DFT results

Q: What does r2SCAN+rVV10 give for Ti2WPt (Fm-3m)?
A: The mean Fermi velocity is 3.580 10⁵ m/s.

Task: estimate the PBEsol result for V7Al (Cmmm).
Answer: volume 13.2 Å³ per atom

Q: What does r2SCAN+D3(BJ) give for GeBiSe3 (P-31m)?
A: The hole mass (harmonic mean over directions) is 0.417 m_e and the highest zone-centre vibration of the computed cell is 323.8 cm⁻¹.

Q: What does TASK give for Ca3PBr3 (Pm-3m)?
A: The mean electron effective mass is 0.47 electron masses.